Calculated properties

| compound | space group | theory | result |
|---|---|---|---|
| CuTiF6 | C2/c | r2SCAN+U | field gradient Vzz (Cu) 30.1 ×10²¹ V/m²; field gradient's asymmetry (Cu) 0.14; quadrupole coupling size (Cu) 160 MHz; highest NQR line (Cu) 80.4 MHz; field gradient Vzz (Ti) 3.78 ×10²¹ V/m²; field gradient's asymmetry (Ti) 0.33 |
| Zr2V3Mn | R-3m | r²SCAN | field gradient Vzz (Zr) 0.98 ×10²¹ V/m²; field gradient's asymmetry (Zr) 0.00; quadrupole coupling size (Zr) 4.15 MHz; highest NQR line (Zr) 1.25 MHz; field gradient Vzz (V) -1.13 ×10²¹ V/m²; field gradient's asymmetry (V) 0.35 |
| NiC4N6 | P42/mnm | r²SCAN | field gradient Vzz (Ni) 4.22 ×10²¹ V/m²; field gradient's asymmetry (Ni) 0.06; quadrupole coupling size (Ni) 16.5 MHz; highest NQR line (Ni) 8.27 MHz; field gradient Vzz (C) -2.41 ×10²¹ V/m²; field gradient's asymmetry (C) 0.08 |
| Mo2Ni6P3 (molybdenum nickel phosphide) | Pmmn | r²SCAN | field gradient Vzz (Mo) -5.59 ×10²¹ V/m²; field gradient's asymmetry (Mo) 0.36; quadrupole coupling size (Mo) 2.98 MHz; highest NQR line (Mo) 0.871 MHz |
| KCuScS3 (potassium copper scandium sulfide) | P21/m | r²SCAN | field gradient Vzz (K) -1.25 ×10²¹ V/m²; field gradient's asymmetry (K) 0.36; quadrupole coupling size (K) 1.83 MHz; highest NQR line (K) 0.934 MHz; field gradient Vzz (Cu) -6.33 ×10²¹ V/m²; field gradient's asymmetry (Cu) 0.69 |
| RbCdPuS3 (rubidium cadmium plutonium sulfide) | P21/m | r2SCAN+rVV10 | field gradient Vzz (Rb) -1.32 ×10²¹ V/m²; field gradient's asymmetry (Rb) 0.43; quadrupole coupling size (Rb) 4.25 MHz; highest NQR line (Rb) 2.19 MHz; field gradient Vzz (Cd) 5.24 ×10²¹ V/m²; field gradient's asymmetry (Cd) 0.91 |
| SrCaGa2Si2 | P63/mmc | r²SCAN | field gradient Vzz (Sr) 1.09 ×10²¹ V/m²; field gradient's asymmetry (Sr) 0.00; quadrupole coupling size (Sr) 8.04 MHz; highest NQR line (Sr) 1.34 MHz; field gradient Vzz (Ca) 1.24 ×10²¹ V/m²; field gradient's asymmetry (Ca) 0.00 |
| ScRuAl2 intermetallic | P21/m | r²SCAN | field gradient Vzz (Sc) -3.62 ×10²¹ V/m²; field gradient's asymmetry (Sc) 0.60; quadrupole coupling size (Sc) 19.2 MHz; highest NQR line (Sc) 3.96 MHz; field gradient Vzz (Ru) -5.78 ×10²¹ V/m²; field gradient's asymmetry (Ru) 0.39 |
| LaWO4Cl | Pnma | r²SCAN | field gradient Vzz (La) -16.3 ×10²¹ V/m²; field gradient's asymmetry (La) 0.83; quadrupole coupling size (La) 81.2 MHz; highest NQR line (La) 16.1 MHz; field gradient Vzz (W) 15.2 ×10²¹ V/m²; field gradient's asymmetry (W) 0.50 |
| BiP2O7 | P21 | r²SCAN | field gradient Vzz (Bi) 11.0 ×10²¹ V/m²; field gradient's asymmetry (Bi) 0.49; quadrupole coupling size (Bi) 112 MHz; highest NQR line (Bi) 18.3 MHz |
| Ni3InSn5 intermetallic | C2/m | r²SCAN | field gradient Vzz (In) -23.4 ×10²¹ V/m²; field gradient's asymmetry (In) 0.91; quadrupole coupling size (In) 437 MHz; highest NQR line (In) 67.6 MHz |
| Cs2Cu3HfF12 | R-3m | r2SCAN+U | field gradient Vzz (Cs) -0.33 ×10²¹ V/m²; field gradient's asymmetry (Cs) 0.54; quadrupole coupling size (Cs) 0.027 MHz; highest NQR line (Cs) 0.006 MHz; field gradient Vzz (Cu) -22.4 ×10²¹ V/m²; field gradient's asymmetry (Cu) 0.05 |
| Mg2NiGa2 intermetallic | C2/m | r²SCAN | field gradient Vzz (Ni) -1.21 ×10²¹ V/m²; field gradient's asymmetry (Ni) 0.05; quadrupole coupling size (Ni) 4.73 MHz; highest NQR line (Ni) 2.36 MHz |
| Sr3CdRhO6 (strontium cadmium rhodium oxide) | R-3c | r²SCAN | field gradient Vzz (Sr) -4.26 ×10²¹ V/m²; field gradient's asymmetry (Sr) 0.59; quadrupole coupling size (Sr) 31.4 MHz; highest NQR line (Sr) 5.09 MHz; field gradient Vzz (Cd) -10.2 ×10²¹ V/m²; field gradient's asymmetry (Cd) 0.17 |
| TiNb2 intermetallic | I4/mmm | r²SCAN | field gradient Vzz (Ti) -0.60 ×10²¹ V/m²; field gradient's asymmetry (Ti) 0.00; quadrupole coupling size (Ti) 3.58 MHz; highest NQR line (Ti) 0.766 MHz; field gradient Vzz (Nb) 0.35 ×10²¹ V/m²; field gradient's asymmetry (Nb) 0.00 |
| Ba3Pd8In intermetallic | R3m | r²SCAN | field gradient Vzz (In) -1.40 ×10²¹ V/m²; field gradient's asymmetry (In) 0.00; quadrupole coupling size (In) 26.2 MHz; highest NQR line (In) 4.36 MHz |
| Fr2MoBr6 | Fm-3m | r2SCAN+U+rVV10 | field gradient Vzz (Fr) 3.14 ×10²¹ V/m²; field gradient's asymmetry (Fr) 0.00; field gradient Vzz (Mo) 14.7 ×10²¹ V/m²; field gradient's asymmetry (Mo) 0.00; quadrupole coupling size (Mo) 7.84 MHz; highest NQR line (Mo) 2.35 MHz |
| SrAu2Ga5 intermetallic | Immm | r²SCAN | field gradient Vzz (Sr) 4.69 ×10²¹ V/m²; field gradient's asymmetry (Sr) 0.15; quadrupole coupling size (Sr) 34.6 MHz; highest NQR line (Sr) 5.75 MHz |
| La2YTe4 (lanthanum yttrium telluride) | I-42d | r2SCAN+rVV10 | field gradient Vzz (Te) 5.04 ×10²¹ V/m²; field gradient's asymmetry (Te) 0.69 |
| RaMn2Sb2 (radium manganese antimonide) | I4/mmm | r2SCAN+rVV10 | field gradient Vzz (Ra) -5.97 ×10²¹ V/m²; field gradient's asymmetry (Ra) 0.00; field gradient Vzz (Mn) 1.54 ×10²¹ V/m²; field gradient's asymmetry (Mn) 0.00; quadrupole coupling size (Mn) 12.3 MHz; highest NQR line (Mn) 3.69 MHz |
| La4YP5 | I4/m | r2SCAN+rVV10 | field gradient Vzz (La) 2.05 ×10²¹ V/m²; field gradient's asymmetry (La) 0.14; quadrupole coupling size (La) 10.2 MHz; highest NQR line (La) 2.19 MHz; field gradient Vzz (Y) 2.86 ×10²¹ V/m²; field gradient's asymmetry (Y) 0.00 |
| TaNbCTe2 | P3m1 | r2SCAN+rVV10 | field gradient Vzz (Ta) -3.24 ×10²¹ V/m²; field gradient's asymmetry (Ta) 0.00; quadrupole coupling size (Ta) 249 MHz; highest NQR line (Ta) 53.3 MHz; field gradient Vzz (Nb) -1.18 ×10²¹ V/m²; field gradient's asymmetry (Nb) 0.00 |
| LaRhSi (lanthanum rhodium silicide) | P21/c | r²SCAN | field gradient Vzz (La) -3.22 ×10²¹ V/m²; field gradient's asymmetry (La) 0.63; quadrupole coupling size (La) 16.0 MHz; highest NQR line (La) 3.29 MHz; field gradient Vzz (Rh) 18.3 ×10²¹ V/m²; field gradient's asymmetry (Rh) 0.38 |
| CsRbSn2Sb2 (cesium rubidium tin antimonide) | P3m1 | r2SCAN+rVV10 | field gradient Vzz (Cs) -8.75 ×10²¹ V/m²; field gradient's asymmetry (Cs) 0.00; quadrupole coupling size (Cs) 0.726 MHz; highest NQR line (Cs) 0.156 MHz; field gradient Vzz (Rb) -2.62 ×10²¹ V/m²; field gradient's asymmetry (Rb) 0.00 |
| La6In2ON | Fm-3m | r2SCAN+rVV10 | field gradient Vzz (La) -17.2 ×10²¹ V/m²; field gradient's asymmetry (La) 0.00; quadrupole coupling size (La) 85.5 MHz; highest NQR line (La) 18.3 MHz; field gradient Vzz (In) 0.00 ×10²¹ V/m²; field gradient Vzz (O) 0.00 ×10²¹ V/m² |
| CaPb2US6 (calcium lead uranium sulfide) | P21/c | r2SCAN+rVV10 | field gradient Vzz (Ca) 0.70 ×10²¹ V/m²; field gradient's asymmetry (Ca) 0.96; quadrupole coupling size (Ca) 0.686 MHz; highest NQR line (Ca) 0.132 MHz; field gradient Vzz (Pb) 14.1 ×10²¹ V/m²; field gradient's asymmetry (Pb) 0.35 |
| MgPt2Sn2 intermetallic | Pmmn | r²SCAN | field gradient Vzz (Mg) 0.53 ×10²¹ V/m²; field gradient's asymmetry (Mg) 0.82; quadrupole coupling size (Mg) 2.57 MHz; highest NQR line (Mg) 0.700 MHz |
| Cu2InGa3 intermetallic | P-4m2 | r²SCAN | field gradient Vzz (Cu) -0.07 ×10²¹ V/m²; field gradient's asymmetry (Cu) 0.27; quadrupole coupling size (Cu) 0.351 MHz; highest NQR line (Cu) 0.177 MHz; field gradient Vzz (In) -1.38 ×10²¹ V/m²; field gradient's asymmetry (In) 0.00 |
| FeRh2 intermetallic | Cmmm | r²SCAN | field gradient Vzz (Fe) 0.28 ×10²¹ V/m²; field gradient's asymmetry (Fe) 0.21 |
| La2NiPt6Ge (lanthanum nickel platinum germanide) | C2/m | r²SCAN | field gradient Vzz (La) -2.49 ×10²¹ V/m²; field gradient's asymmetry (La) 0.81; quadrupole coupling size (La) 12.4 MHz; highest NQR line (La) 2.47 MHz; field gradient Vzz (Ni) -2.49 ×10²¹ V/m²; field gradient's asymmetry (Ni) 0.59 |
| Y3PdZn3Ge2 (yttrium palladium zinc germanide) | P-62m | r²SCAN | field gradient Vzz (Y) -2.21 ×10²¹ V/m²; field gradient's asymmetry (Y) 0.59; field gradient Vzz (Pd) 1.69 ×10²¹ V/m²; field gradient's asymmetry (Pd) 0.00; quadrupole coupling size (Pd) 27.0 MHz; highest NQR line (Pd) 8.11 MHz |
| BaAgGaF6 | P312 | r²SCAN | field gradient Vzz (Ga) 0.09 ×10²¹ V/m²; field gradient's asymmetry (Ga) 0.00; quadrupole coupling size (Ga) 0.373 MHz; highest NQR line (Ga) 0.187 MHz; field gradient Vzz (F) 7.82 ×10²¹ V/m²; field gradient's asymmetry (F) 0.54 |